Simulation summary

Crystal	Symmetry	Case	Functional	Remark	Result
SnCd₂Se₄	Fmm2	-	MS2	-	calculated energy gap 1.50 eV
SnIn₂ZnSr(100) slab	I4mm	7.1 Å film	HSE12s	-	calculated energy gap 0.00 eV
ZnPbO₂	P4mm	2D sheet, 1 layer	SevenNet-0 (machine-learned potential)	doubtful: it includes the strain energy of another functional's geometry	formation enthalpy -1.11 eV/atom
NiPdGe	P4/nmm	Sn_Ge, 1 in 8	PBEsol	-	density of electronic states g(E) within roughly 0.4 eV on either side of the Fermi level 0.239 states/eV per atom
BiSnAu	P3m1	-	PBEsol	-	K0 57 GPa
Ta₂ZrC(100) slab	Cmmm	9.6 Å film	MGGAC	-	calculated energy gap 0.00 eV
RbCl3	P-1	(100) surface, 11.0 Å film	LDA	-	ionization potential 6.99 eV
Au₆NiMg	P4/mmm	Ag_Ni, 1 in 4	HSE06	-	substitutional energy -0.74 eV